Calculated properties

With r2SCAN+U, we obtain for K₂NaNi₃O₆ (space group C2/m) a formation energy of -1.26 eV per atom. Calculations on Ni(OH)Cl (space group R3m) with DFT (PBE) yield a formation energy of -0.78 eV per atom. With DFT (r2SCAN), we obtain for KBePO₄ (potassium beryllium phosphate) (space group P6₃) a formation energy of -2.69 eV per atom. With DFT (r2SCAN), we obtain for Sc₂CrFeSi₂ (space group P2₁/m) a formation energy of -0.59 eV per atom.